Calculated properties

initially bare 4H-SiC(112̄0) after adsorption of 1.9 Br per nm², removal of one surface atom as SiBr(g), 1.07 nm² slab cell / RPBE//r²SCAN+rVV10 (remark: not checked against measurements; an upper bound) / E_removal (easiest site found, any ligands from the surface) 7.26 eV
fourth intermediate in the aqueous cleavage of the Si-O bond of Si(OH)F2-OSi(OH)3 (a cluster model of SiO2) by two HF, 3 further explicit waters, etchant at 1 mol/L, its parts already together, associative path; at this point: adduct / ωB97M-V/SMD//B3LYP-D4 / Si–O(leaving group) Wiberg bond index 0.38 / IAO charge on the central Si atom 2.00 e / partial charge on the leaving oxygen from intrinsic atomic orbital analysis -0.86 e
OH-terminated MgO(111) (initial bridging hydroxyl density 13.1 nm⁻²) with 6.6 OH/nm² exchanged for Br, 0.92 nm² slab cell / HSE06//r²SCAN+rVV10 (remark: a rebuilt layer, which a real surface needn't reach) / valence-band maximum (VBM) of the upper half-slab on the absolute vacuum scale -7.99 eV
bare ruthenium (0001) substrate, band of the bend of CH bonded to two C and two Ru (mixed with the bend of CH bonded to two C and Ru; the higher in wavenumber of 2 such; one mode per cell) at the reacting site after the step RuCp2 → Ru(C5H5)* + C5H5*, 1.0 nm² per periodic cell / r²SCAN+rVV10 (remark: the product may have lower forms) / portion of the band attributable to the stated motion 48 %
gaseous Zr(NH2)2(NMe2)2, name: diamidobis(dimethylamido)zirconium / G0W0@ωB97X-D3(BJ)//ωB97X-D3(BJ) (remark: not checked against measurements) / ionisation energy of occupied level 1, counted from the highest, degenerate levels grouped 8.0 eV / ionisation energy of occupied level 2, counted from the highest, degenerate levels grouped 8.3 eV / ionisation energy of occupied level 3, counted from the highest, degenerate levels grouped 8.8 eV / ionisation energy of occupied level 4, counted from the highest, degenerate levels grouped 9.3 eV / ionisation energy of occupied level 5, counted from the highest, degenerate levels grouped 10.9 eV / ionisation energy of occupied level 6, counted from the highest, degenerate levels grouped 12.2 eV
bare Pd(111) slab, C atom (bonded to 3 H and N; one of 4 alike) of intact adsorbed SiMe2(NMe2)2, surface coverage 0.95 nm⁻² / PBEsol ΔSCF on r²SCAN+rVV10 geometries (remark: its lab check passed, but had no case like this) / binding energy of the C 1s photoemission line (zero at the Fermi level, calibrated using one measured line) 285.31 eV
cleavage of fluorine from surface-bound AlHF₂, with AlHF and F both staying adsorbed, on NiAl(100) terminated by aluminum / rev-vdW-DF2 / d(Al–F) at the transition state for the bond being cleaved 3.35 Å / magnitude of the TS imaginary frequency with the slab atoms held fixed 58 cm-1 / net Bader charge of the adsorbate at the transition state -1.61 e / ZPE(TS) − ZPE(reactant state) -0.03 eV
amorphous indium gallium zinc oxide with an atomic ratio of In:Ga:Zn = 3:2:1, metal with a share of the trapped electrons at an O vacancy (charge 0) / LAK on r²SCAN geometries (remark: such values missed their lab check, which had only other elements; a learned potential made the glass; some sites may ionize in a larger cell; some sites aren't minima in HSE06; some sites include a lasting rearrangement of the glass) / unsigned ¹¹⁵In QCC (C_Q), avg. of the 9 sites with In–O CN of 5 196 MHz
Nb(CH3)3Cl2 adsorbed on Si-terminated NbSi2(10-12) precovered with 5.2 I per nm², 1.53 nm² cell / rev-vdW-DF2 (remark: this method missed its lab check on clean surfaces) / energy of adsorption (negative = exothermic) -0.65 eV
AlN(101̄0) with NH₂ and H coadsorbed one per site on all first-layer Al and N atoms respectively, band of the N-H stretch of weakly hydrogen-bonded NH bonded to Al and Hf (one mode per cell) at the reacting site after the step N-H* + Hf(NEtMe)4 → N-Hf(NEtMe)3* + HNEtMe, 0.9 nm² per periodic cell / r²SCAN+rVV10 (remark: noisy force constants; the product may have lower forms) / vibrational frequency in the harmonic approximation 3401 cm-1 / ω_harm (D in place of H) 2480 cm-1
reaction of HF with Si(OSiH₃)₂(OH)–OH (model compound for SiO₂) that cleaves the Si–O linkage in aqueous solution, extra explicit waters: 3, etchant: 1 M, mechanism: associative / ωB97M-V/C-PCM//B3LYP-D4 (remark: this method missed its lab check) / log₁₀(k_TST/s⁻¹) per bond (25 °C, [etchant] = 1 M) 1.5
zinc-blende CdS, strontium on the cadmium site, using elemental reference phases for the atomic chemical potentials / rev-vdW-DF2 with HSE06 band edges (remark: not checked against measurements) / defect formation energy with E_F halfway between the VBM and CBM -2.22 eV / ground-state defect charge for E_F − E_V = E_g/2 0.00 e